Simulation summary

We ran PBEsol on rhombohedral Li7TaO6 (#146) and found that its unit cell dimension a is 5.532 Å, its c-axis length is 14.56 Å, its calculated density is 4.204 g/cm^3, its mean nearest-neighbour (NN) spacing is 1.919 Å, its distance from tantalum to the closest atom in its first coordination shell is 1.988 Å and its maximum first-shell bond length around tantalum is 2.029 Å.
We ran r²SCAN+D4 on monoclinic MgCd2SeTe2 (#8) and found that its volume per atom is 32 Å^3/atom.
We ran optB88-vdW on FePd3 (Pm-3m) (on the lattice of FeCo3) and found that its electronic density of states near the Fermi level (within about 0.2 eV) is 0.914 states/eV per atom, its mean carrier speed at the Fermi energy is 3.046 10⁵ m/s, its spin polarisation near the Fermi level is -53.12 % and its highest spin magnetic moment among all atomic sites is 2.932 μ_B. In the lab, unstrained FePd3 (ordered, Pm-3m) shows an ordered moment of 3.1 μB (for Fe).
We ran LDA on tetragonal Sr2TiIrO6 (#123) (remark: doubtful: it includes the strain energy of another functional's geometry) and found that its ΔEf is -2.8 eV per atom.
When In2PSb (R3m) is calculated with PBE (remark: doubtful), the electronic density of states near the Fermi level (within about 0.2 eV) is 0.063 states/eV per atom.
We ran PBEsol on monoclinic Hf5Zr3N8 (#8) (-3% strain along [010], no Poisson relaxation) and found that its mean nearest-neighbour (NN) spacing is 2.213 Å, its distance from zirconium to the closest atom in its first coordination shell is 2.235 Å and its maximum first-shell bond length around zirconium is 2.305 Å.
We ran PBE+D3 on PbSnO2 (P4mm) (+2% uniaxial strain along [001], other dimensions held) and found that its direction-averaged hole mass mh (harmonic mean) is 2.048 mₑ, its ΔE vs. the undeformed cell is 0.569 meV atom⁻¹ and its σ_uniaxial (tensile > 0) is 0.439 GPa.
We ran GLLB-SC on rhombohedral Ge2SeTe (#166) and found that its computed min. direct gap is 0.629 eV.
We ran PBEsol on CoIr2 (P-3m1) (+2% biaxial strain in the (0001) plane) and found that its volume per atom is 13 Å^3/atom.
When orthorhombic ScSbS3 (#71) (4 GPa) is calculated with PBE, the computed bandgap energy is 0.0 eV.
We ran PBE+D3(BJ) on monoclinic CdHg2Zn3Te6 (#8) and found that its computed min. direct gap is 0.400 eV.
When monoclinic ZrTi5N6 (#12) is calculated with PBE, the electronic density of states near the Fermi level (within about 0.4 eV) is 0.415 states/eV per atom.